## Ga₆P₅As (10-10) surface (No. 157), 5.8-Å-thick slab
r2SCAN results
electron affinity: 4.51 eV

## Cd₃Hg₂Se₅ (11-20) surface (No. 160), 6.5-Å-thick slab
HSE06 results
electron affinity: 4.10 eV

## KCuS (001) surface (No. 62), 15.5-Å-thick slab
r²SCAN+D3(BJ)-ATM results
electron affinity: 2.13 eV

## strontium metatantalate (010) surface (No. 12), 3.9-Å-thick slab
HSEsol results
electron affinity: 3.31 eV

## gallium tantalate (110) surface (No. 12), 7.2-Å-thick slab
SCAN results
electron affinity: 3.14 eV

## Cs₂Sb₂Al₂O₇ (10-11) surface (No. 164), 8.7-Å-thick slab
r2SCAN results
electron affinity: 2.37 eV

## NaMnCl3 (R-3), (0001) surface, 12.3 Å film
HSE03 results
electron affinity: 3.01 eV

## WMoS2Te2 (Pm), sheet, 3 layers
TM results
remark: doubtful
electron affinity: 4.89 eV

## digallium pentatelluride (No. 36), ultrathin sheet, layer count 1
LDA results
electron affinity: 4.03 eV

## Ba₂MgSO₆ (110) surface (No. 225), 11.0-Å-thick slab
LDA results
electron affinity: 4.09 eV

## Ag₂TeI₆ (No. 162), ultrathin sheet, layer count 1
MGGAC results
electron affinity: 4.26 eV

## InGaSe₂ (No. 156), ultrathin sheet, layer count 1
HSE06@PBE results
remark: doubtful
electron affinity: 3.92 eV

## anti-B-sesquioxide-type magnesium nitride (100) surface, 15.3-Å-thick slab
HISS results
electron affinity: 2.83 eV

## GaAlSSe₂ (010) surface (No. 9), 17.2-Å-thick slab
HSE12s+SOC results
electron affinity: 3.61 eV

## KRuTeO₆ (11-20) surface (No. 149), 5.2-Å-thick slab
HSE06 results
remark: not the ground state
electron affinity: 3.46 eV

## RbSb (010) surface (No. 14), 7.2-Å-thick slab
WC results
electron affinity: 2.15 eV

## AcBr2I (Cmcm), (110) surface, 8.9 Å film
HISS results
electron affinity: 2.75 eV

## BaZnTiSe₄ (100) surface (No. 125), 8.1-Å-thick slab
r²SCAN+D3(BJ) results
electron affinity: 4.03 eV

## Ga₂SiSe (110) surface (No. 122), 4.0-Å-thick slab
r2SCAN results
electron affinity: 3.85 eV

## NaYSSe (R3m), (11-20) surface, 8.0 Å film
vdW-DF3-opt2 results
electron affinity: 2.99 eV

## BaCaBiBr (10-11) surface (No. 166), 9.0-Å-thick slab
r²SCAN+rVV10 results
electron affinity: 1.90 eV

## ScTe4 (P4/mcc), (101) surface, 9.7 Å film
HSE06 results
electron affinity: 4.73 eV

## KLiS, (100) slab, thickness ≈ 13 Å, Na substituted for the outermost K
HISS+SOC results
electron affinity: 1.60 eV

## GaSiO₃ (11-20) surface (No. 162), 9.4-Å-thick slab
WC results
electron affinity: 4.07 eV